DFT results

Within r2SCAN+rVV10, the reaction Sr-O + NH3 → Sr-NH2 + H-O of one molecule with one Sr-O bond in a-SrTiO3 (at one 2.41 Å bond picked for a low transition state, with the attacked Sr bonded to 7 O, and the leaving O to 2 Ti and 1 Sr at angles of 106° and 159° to the bond, at the transition state) (remark: a learned potential made the glass; other bonds change too; the attacked bond doesn't fully break) is found to have a Bader charge on the attacked Sr atom of 1.65 e, a Bader charge on the leaving O atom of -1.36 e, a Bader charge of the nitrogen from the molecule of -1.39 e and an AIM charge on the hydrogen atom being transferred of 0.60 e.